DFT results

Crystal	Case	Method	Remark	Ligand uptake energy (negative = exothermic) [eV]
clean amorphous Al2O3 surface	reaction AlCl3(PMe3)* + PMe3(g) → AlCl3(PMe3)2* at a top Al atom (originally bonded to 3 O), 1.11 nm² cell	r2SCAN+rVV10	not checked against measurements; a state may be metastable; one patch of a glass that a learned potential made	-0.21
fluorinated ZnO(10-10) in the wurtzite structure, 11.9×10¹⁴ F/cm²	reaction Zn* + en(g) → Zn(en)* (en = ethylenediamine) at a top Zn atom (originally bonded to 4 F and 1 O), 1.34 nm² cell	rev-vdW-DF2//r2SCAN+rVV10	not checked against measurements; the surface is metastable, as it has a lower form	-1.83
amorphous AlF3	reaction Al* + F* + HI(g) → AlI* + HF(g) at a top Al atom (originally bonded to 5 F), 1.39 nm² cell	rev-vdW-DF2//r2SCAN+rVV10	not checked against measurements; one site of one small amorphous model	0.50
amorphous HfO2 with 6.7×10¹⁴ F atoms/cm²	reaction Hf* + F* + Si(CH3)3(OCH3)(g) → Hf(OCH3)* + SiF(CH3)3(g) at a top Hf atom (originally bonded to 5 F and 1 O), 1.19 nm² cell	RPBE//r2SCAN+rVV10	not checked against measurements; one patch of a glass that a learned potential made; the surface is metastable, as it has a lower form	-0.31
fluorinated In2O3(111) surface of the bixbyite phase at a F coverage of 3.4 nm⁻²	reaction In* + pyridine(g) → In(py)* (py = pyridine) at a top In atom (originally bonded to 3 O and 3 F), 1.78 nm² cell	ωB97M-V//r2SCAN+rVV10	not checked against measurements; a state may be metastable	-0.74
(110) ZnF2 surface	reaction Zn(NH3)* + NH3(g) → Zn(NH3)2* at a top Zn atom (originally bonded to 5 F), 1.65 nm² cell	ωB97M-V//r2SCAN+rVV10	not checked against measurements; a state may be metastable	-0.29
NiCl2(10-14) with one added NiCl2 unit	reaction Ni(NH3)* + NH3(g) → Ni(NH3)2* at the added Ni atom (originally bonded to 4 Cl), 1.44 nm² cell	HSE06-D3(BJ)//r2SCAN+rVV10	not checked against measurements	-1.20
β-ZrF4 (-111) facet	reaction Zr* + F* + Hacac(g) → Zr(acac)* + HF(g) at a top Zr atom (originally bonded to 6 F), 1.80 nm² cell	ωB97M-V//r2SCAN+rVV10	not checked against measurements	-0.48
fluorinated anatase TiO2(101) at an F density of 10.3 per nm²	reaction TiCl3* + F* + SiCl4(g) → TiCl4* + SiFCl3(g) at a top Ti atom (originally bonded to 4 O and 2 F), 1.16 nm² cell	rev-vdW-DF2//r2SCAN+rVV10	not checked against measurements; a state may be metastable	-0.20
amorphous HfF4	reaction HfI2* + F* + HI(g) → HfI3* + HF(g) at a top Hf atom (originally bonded to 6 F), 1.39 nm² cell	HSE06-D3(BJ)//r2SCAN+rVV10	not checked against measurements; a state may be metastable; one site of one small amorphous model	0.42
pristine CoO(100) surface	reaction Co(acac)* + Hacac(g) → Co(acac)2* + H* (on O) at a top Co atom (originally bonded to 5 O), 1.42 nm² cell	rev-vdW-DF2//r2SCAN+rVV10	not checked against measurements; its electronic state is in doubt	-1.45
fivefold-coordinated site on GaF3(01-12)	reaction GaI2* + F* + SiI4(g) → GaI3* + SiFI3(g) at a top Ga atom (originally bonded to 5 F), 2.01 nm² cell	ωB97M-V//r2SCAN+rVV10	not checked against measurements; a state may be metastable	0.18
fluorinated beta-Ga2O3(010), 11.6 F/nm²	reaction GaBr2* + F* + SiBr4(g) → GaBr3* + SiFBr3(g) at a top Ga atom (originally bonded to 3 F and 2 O), 1.37 nm² cell	r2SCAN+rVV10	not checked against measurements; a state may be metastable; the surface is metastable, as it has a lower form	-0.16
bare monoclinic ZrO2(-111)	reaction Zr(HCOO)* + HCOOH(g) → Zr(HCOO)2* + H* (on O) at a top Zr atom (originally bonded to 6 O), 1.33 nm² cell	HSE06-D3(BJ)//r2SCAN+rVV10	not checked against measurements; a state may be metastable	-1.83
clean rutile SnO2(110) surface	reaction Sn* + Hacac(g) → Sn(acac)* + H* (on O) at a top Sn atom (originally bonded to 5 O), 1.29 nm² cell	HSE06-D3(BJ)//r2SCAN+rVV10	not checked against measurements; sensitive to the slab's thickness	-3.16
pristine Cu2O(111) surface	reaction Cu* + CH3COOH(g) → Cu(CH3COO)* + H* (on O) at a top Cu atom (originally bonded to 1 O), 1.24 nm² cell	HSE06-D3(BJ)//r2SCAN+rVV10	not checked against measurements; a state may be metastable; another spin state is close in energy; its electronic state is in doubt	-0.49
(0001) LaF3 surface	reaction LaBr2* + F* + SiBr4(g) → LaBr3* + SiFBr3(g) at a top La atom (originally bonded to 9 F), 1.33 nm² cell	ωB97M-V//r2SCAN+rVV10	not checked against measurements	-0.76
(01-12) InF3 surface	reaction In* + F* + SiCl4(g) → InCl* + SiFCl3(g) at a top In atom (originally bonded to 6 F), 1.17 nm² cell	RPBE//r2SCAN+rVV10	not checked against measurements	-0.68
pristine MgO(100) surface	reaction Mg* + Hacnac(g) → Mg(acnac)* + H* (on O) (acnac = 4-iminopent-2-en-2-olate) at a top Mg atom (originally bonded to 5 O), 1.41 nm² cell	r2SCAN+rVV10	not checked against measurements	-1.00
fivefold-coordinated site on ScF3(100)	reaction Sc* + F* + Ga(NMe2)3(g) → Sc(NMe2)* + GaF(NMe2)2(g) at a top Sc atom (originally bonded to 5 F), 1.62 nm² cell	r2SCAN+rVV10	not checked against measurements; a state may be metastable	0.37
α-cristobalite SiO2(101), θ(F) = 4.9 nm⁻²	reaction Si* + F* + Hacnac(g) → Si(acnac)* + HF(g) (acnac = 4-iminopent-2-en-2-olate) at a top Si atom (originally bonded to 3 O and 1 F), 1.63 nm² cell	HSE06-D3(BJ)//r2SCAN+rVV10	not checked against measurements	0.20
bare hexagonal La2O3(0001)	reaction La(OCH3)2* + CH3OH(g) → La(OCH3)3* + H* (on O) at a top La atom (originally bonded to 6 O), 1.20 nm² cell	HSE06-D3(BJ)//r2SCAN+rVV10	not checked against measurements	-1.62
bare Cr2O3(01-12)	reaction Cr(acac)* + Hacac(g) → Cr(acac)2* + H* (on O) at a top Cr atom (originally bonded to 5 O), 1.32 nm² cell	ωB97M-V//r2SCAN+rVV10	not checked against measurements; a state may be metastable; crowded by its periodic images	-1.81
bare NiO(100)	reaction Ni* + Hacnac(g) → Ni(acnac)* + H* (on O) (acnac = 4-iminopent-2-en-2-olate) at a top Ni atom (originally bonded to 5 O), 1.38 nm² cell	HSE06-D3(BJ)//r2SCAN+rVV10	not checked against measurements	-1.10
(110) MgF2 surface	reaction MgCl* + F* + SiCl4(g) → MgCl2* + SiFCl3(g) at a top Mg atom (originally bonded to 5 F), 1.58 nm² cell	rev-vdW-DF2//r2SCAN+rVV10	not checked against measurements; a state may be metastable	-0.14
(111) CaF2 surface	reaction Ca* + F* + Hacac(g) → Ca(acac)* + HF(g) at a top Ca atom (originally bonded to 7 F), 1.52 nm² cell	r2SCAN+rVV10	not checked against measurements	0.50
CuCl2(001)	reaction Cu* + NH3(g) → Cu(NH3)* at a top Cu atom (originally bonded to 4 Cl), 1.67 nm² cell	r2SCAN+rVV10	not checked against measurements; a lower magnetic state may exist	-0.19
(100) LiF surface	reaction Li* + F* + SiCl4(g) → LiCl* + SiFCl3(g) at a top Li atom (originally bonded to 5 F), 1.18 nm² cell	ωB97M-V//r2SCAN+rVV10	not checked against measurements	-0.27
SnF4(001)	reaction SnCl* + F* + HCl(g) → SnCl2* + HF(g) at a top Sn atom (originally bonded to 6 F), 1.65 nm² cell	RPBE//r2SCAN+rVV10	not checked against measurements; a state may be metastable	0.40
(010) YF3 surface	reaction Y* + F* + Hacac(g) → Y(acac)* + HF(g) at a top Y atom (originally bonded to 8 F), 1.66 nm² cell	ωB97M-V//r2SCAN+rVV10	not checked against measurements	-0.19
(10-10) LaCl3 surface	reaction La(CO)* + CO(g) → La(CO)2* at a top La atom (originally bonded to 8 Cl), 1.96 nm² cell	r2SCAN+rVV10	not checked against measurements; a state may be metastable	-0.10
(10-14) MgCl2 surface	reaction Mg* + Cl* + HCOOH(g) → Mg(HCOO)* + HCl(g) at a top Mg atom (originally bonded to 5 Cl), 1.56 nm² cell	rev-vdW-DF2//r2SCAN+rVV10	not checked against measurements	-0.13